Simulation summary

compound	system	theory	shortest Co-C distance (center to ligand) [Å]	longest Co-C distance (center to ligand) [Å]	MeCp-Co-chd angle [degrees]
gaseous Co(MeCp)(chd)⁻	doublet, anion of: (1,3-cyclohexadiene)(methylcyclopentadienyl)cobalt	ωB97X-D3(BJ)	1.996	2.261	175